HSE run on Mg on Ga's site with added H near the interface of amorphous Al2O3 on amorphous InGa3Zn2O8, 2.3 Å into the amorphous InGa3Zn2O8 from interface 1 (remark: one site in one model; not checked against measurements) finished: H binding energy relative to interstitial H 5.5 Å into a-InGa3Zn2O8, positive if bound, E_F at the VBM of a-InGa3Zn2O8 = -0.56 eV, H binding energy relative to interstitial H 5.5 Å into a-InGa3Zn2O8, positive if bound, E_F at midgap of a-InGa3Zn2O8 = 0.40 eV, E_B, positive when bound, relative to interstitial H 5.5 Å deep in amorphous InGa3Zn2O8, E_F = E_CBM of amorphous InGa3Zn2O8 = 0.40 eV